SrAl$_{12}$ (I4/mmm) was studied in r²SCAN, where its Sr-4d N(E$_{F}$) per eV per Sr atom equals 0.41 and its Al-3p N(E$_{F}$) per eV per Al atom equals 0.27.
BaPtCuZn (R3m) was studied in r²SCAN, where its Ba-5d N(E$_{F}$) per eV per Ba atom equals 0.55, its Pt-5d N(E$_{F}$) per eV per Pt atom equals 0.22, its Cu-3d N(E$_{F}$) per eV per Cu atom equals 0.089 and its Zn-3d N(E$_{F}$) per eV per Zn atom equals 0.011.
Ba$_{2}$In$_{5}$Ge$_{3}$ (P$\bar{4}$m2) was studied in r²SCAN, where its Ba-5d N(E$_{F}$) per eV per Ba atom equals 0.27, its In-5s N(E$_{F}$) per eV per In atom equals 0.075, its In-5p N(E$_{F}$) per eV per In atom equals 0.25, its Ge-4s N(E$_{F}$) per eV per Ge atom equals 0.055 and its Ge-4p N(E$_{F}$) per eV per Ge atom equals 0.24.
MgTi$_{5}$Co$_{4}$ (P4/mmm) was studied in r²SCAN, where its Ti-3d N(E$_{F}$) per eV per Ti atom equals 0.79 and its Co-3d N(E$_{F}$) per eV per Co atom equals 0.17.
Within r²SCAN+rVV10, TaPdSe5 (Cmcm) is found to have a Pd-4d N(E$_{F}$) per eV per Pd atom of 0.12, a Ta-5d N(E$_{F}$) per eV per Ta atom of 0.077 and a Se-4p N(E$_{F}$) per eV per Se atom of 0.24.
Within r²SCAN, Y$_{7}$Zn$_{3}$ (Amm2) is found to have an Y-4d N(E$_{F}$) per eV per Y atom of 1.20 and a Zn-3d N(E$_{F}$) per eV per Zn atom of 0.019.
Within r²SCAN, Hf$_{4}$TiRh$_{5}$ (P4/mmm) is found to have a Hf-5d N(E$_{F}$) per eV per Hf atom of 0.74, a Ti-3d N(E$_{F}$) per eV per Ti atom of 1.34 and a Rh-4d N(E$_{F}$) per eV per Rh atom of 0.67.
Within r²SCAN, Cu3Zn4Al (C2/m) is found to have a Cu-3d N(E$_{F}$) per eV per Cu atom of 0.050, a Zn-3d N(E$_{F}$) per eV per Zn atom of 0.005 and an Al-3p N(E$_{F}$) per eV per Al atom of 0.23.
Within r²SCAN, Sr$_{2}$MnO$_{3}$S (P4/nmm) is found to have a Sr-4d N(E$_{F}$) per eV per Sr atom of 0.017, a Mn-3d N(E$_{F}$) per eV per Mn atom of 0.26, an O-2p N(E$_{F}$) per eV per O atom of 0.033 and a S-3p N(E$_{F}$) per eV per S atom of 0.53.
TiCoCuGa (F-43m) was studied in r²SCAN, where its Ti-3d N(E$_{F}$) per eV per Ti atom equals 0.74, its Co-3d N(E$_{F}$) per eV per Co atom equals 0.38, its Cu-3d N(E$_{F}$) per eV per Cu atom equals 0.17, its Ga-4s N(E$_{F}$) per eV per Ga atom equals 0.010 and its Ga-4p N(E$_{F}$) per eV per Ga atom equals 0.14.
Within r²SCAN, CuScTiS$_{4}$ (Imma) is found to have a Cu-3d N(E$_{F}$) per eV per Cu atom of 0.041, a Sc-3d N(E$_{F}$) per eV per Sc atom of 0.008, a Ti-3d N(E$_{F}$) per eV per Ti atom of 0.061 and a S-3p N(E$_{F}$) per eV per S atom of 0.022.
Within r²SCAN, rhenium dinitride (P2$_{1}$/c) is found to have a Re-5d N(E$_{F}$) per eV per Re atom of 0.051 and a N-2p N(E$_{F}$) per eV per N atom of 0.021.
SrGaGe$_{2}$ (P$\bar{3}$m1) was studied in r²SCAN, where its Sr-4d N(E$_{F}$) per eV per Sr atom equals 0.099, its Ga-4s N(E$_{F}$) per eV per Ga atom equals 0.064, its Ga-4p N(E$_{F}$) per eV per Ga atom equals 0.059, its Ge-4s N(E$_{F}$) per eV per Ge atom equals 0.021 and its Ge-4p N(E$_{F}$) per eV per Ge atom equals 0.11.
YAg$_{4}$Zn$_{2}$ (I4/mmm) was studied in r²SCAN, where its Y-4d N(E$_{F}$) per eV per Y atom equals 1.29, its Ag-4d N(E$_{F}$) per eV per Ag atom equals 0.047 and its Zn-3d N(E$_{F}$) per eV per Zn atom equals 0.006.
Within r²SCAN, CaRu$_{2}$Ge$_{2}$ (Fddd) is found to have a Ca-3d N(E$_{F}$) per eV per Ca atom of 0.049, a Ru-4d N(E$_{F}$) per eV per Ru atom of 0.37, a Ge-4s N(E$_{F}$) per eV per Ge atom of 0.006 and a Ge-4p N(E$_{F}$) per eV per Ge atom of 0.077.
Within r²SCAN, La$_{6}$InGa$_{5}$ (Immm) is found to have a La-5d N(E$_{F}$) per eV per La atom of 0.52, a La-4f N(E$_{F}$) per eV per La atom of 0.062, an In-5s N(E$_{F}$) per eV per In atom of 0.034, an In-5p N(E$_{F}$) per eV per In atom of 0.20, a Ga-4s N(E$_{F}$) per eV per Ga atom of 0.031 and a Ga-4p N(E$_{F}$) per eV per Ga atom of 0.24.
Within r²SCAN, Ca$_{2}$Ni$_{6}$P$_{3}$ (P$\bar{6}$2m) is found to have a Ca-3d N(E$_{F}$) per eV per Ca atom of 0.21, a Ni-3d N(E$_{F}$) per eV per Ni atom of 0.45 and a P-3p N(E$_{F}$) per eV per P atom of 0.23.
Ca2MgZn6 (P-3m1) was studied in r²SCAN, where its Ca-3d N(E$_{F}$) per eV per Ca atom equals 0.56 and its Zn-3d N(E$_{F}$) per eV per Zn atom equals 0.006.
Ca$_{2}$NiPtO$_{6}$ (P2$_{1}$/c) was studied in r²SCAN+U, where its Ca-3d N(E$_{F}$) per eV per Ca atom equals 0.052, its Ni-3d N(E$_{F}$) per eV per Ni atom equals 0.22, its Pt-5d N(E$_{F}$) per eV per Pt atom equals 1.21 and its O-2p N(E$_{F}$) per eV per O atom equals 0.42.
Within r²SCAN+rVV10, PdBi2 (Fm-3m) is found to have a Pd-4d N(E$_{F}$) per eV per Pd atom of 0.18, a Bi-6s N(E$_{F}$) per eV per Bi atom of 0.054 and a Bi-6p N(E$_{F}$) per eV per Bi atom of 0.33.
Within r²SCAN, Ca3CuGa3Si2 (P-62m) is found to have a Ca-3d N(E$_{F}$) per eV per Ca atom of 0.13, a Cu-3d N(E$_{F}$) per eV per Cu atom of 0.074, a Ga-4s N(E$_{F}$) per eV per Ga atom of 0.070, a Ga-4p N(E$_{F}$) per eV per Ga atom of 0.15 and a Si-3p N(E$_{F}$) per eV per Si atom of 0.18.
K$_{2}$AgI$_{4}$ (P2$_{1}$/m) was studied in r²SCAN+rVV10, where its Ag-4d N(E$_{F}$) per eV per Ag atom equals 0.051 and its I-5p N(E$_{F}$) per eV per I atom equals 0.15.
Within r²SCAN, Ta$_{3}$CSb (Cmcm) is found to have a Ta-5d N(E$_{F}$) per eV per Ta atom of 0.58, a C-2p N(E$_{F}$) per eV per C atom of 0.079, a Sb-5s N(E$_{F}$) per eV per Sb atom of 0.024 and a Sb-5p N(E$_{F}$) per eV per Sb atom of 0.094.
TlPdPu$_{2}$S$_{4}$ (Cmcm) was studied in r²SCAN, where its Tl-6s N(E$_{F}$) per eV per Tl atom equals 0.022, its Tl-6p N(E$_{F}$) per eV per Tl atom equals 0.035, its Pd-4d N(E$_{F}$) per eV per Pd atom equals 0.60, its Pu-6d N(E$_{F}$) per eV per Pu atom equals 0.082, its Pu-5f N(E$_{F}$) per eV per Pu atom equals 1.87 and its S-3p N(E$_{F}$) per eV per S atom equals 0.16.
Within r²SCAN, ScCu$_{8}$In$_{3}$ (R3m) is found to have a Sc-3d N(E$_{F}$) per eV per Sc atom of 0.29, a Cu-3d N(E$_{F}$) per eV per Cu atom of 0.059, an In-5s N(E$_{F}$) per eV per In atom of 0.045 and an In-5p N(E$_{F}$) per eV per In atom of 0.24.
Within r²SCAN+rVV10, V$_{2}$CSe$_{2}$ (P$\bar{3}$m1) is found to have a V-3d N(E$_{F}$) per eV per V atom of 0.39, a C-2p N(E$_{F}$) per eV per C atom of 0.040 and a Se-4p N(E$_{F}$) per eV per Se atom of 0.10.
Within r²SCAN, CaHf$_{2}$Pt$_{2}$ (I4/mmm) is found to have a Ca-3d N(E$_{F}$) per eV per Ca atom of 0.33, a Hf-5d N(E$_{F}$) per eV per Hf atom of 0.41 and a Pt-5d N(E$_{F}$) per eV per Pt atom of 0.085.
Mg$_{2}$Ag$_{3}$Sn (P2/m) was studied in r²SCAN, where its Ag-4d N(E$_{F}$) per eV per Ag atom equals 0.027, its Sn-5s N(E$_{F}$) per eV per Sn atom equals 0.066 and its Sn-5p N(E$_{F}$) per eV per Sn atom equals 0.41.
Rh$_{3}$AgIn$_{4}$ (R$\bar{3}$m) was studied in r²SCAN, where its Rh-4d N(E$_{F}$) per eV per Rh atom equals 0.46, its Ag-4d N(E$_{F}$) per eV per Ag atom equals 0.054, its In-5s N(E$_{F}$) per eV per In atom equals 0.034 and its In-5p N(E$_{F}$) per eV per In atom equals 0.19.
Within r²SCAN+rVV10, BiSb$_{2}$As (R3m) is found to have a Bi-6s N(E$_{F}$) per eV per Bi atom of 0.017, a Bi-6p N(E$_{F}$) per eV per Bi atom of 0.12, a Sb-5s N(E$_{F}$) per eV per Sb atom of 0.021, a Sb-5p N(E$_{F}$) per eV per Sb atom of 0.16, an As-4s N(E$_{F}$) per eV per As atom of 0.040 and an As-4p N(E$_{F}$) per eV per As atom of 0.11.
Within r²SCAN, Sr$_{2}$Pd$_{3}$Si (R$\bar{3}$m) is found to have a Sr-4d N(E$_{F}$) per eV per Sr atom of 0.43, a Pd-4d N(E$_{F}$) per eV per Pd atom of 0.19 and a Si-3p N(E$_{F}$) per eV per Si atom of 0.29.
Within r²SCAN, Ba$_{3}$Pd$_{4}$Si$_{4}$ (Immm) is found to have a Ba-5d N(E$_{F}$) per eV per Ba atom of 0.47, a Pd-4d N(E$_{F}$) per eV per Pd atom of 0.26 and a Si-3p N(E$_{F}$) per eV per Si atom of 0.69.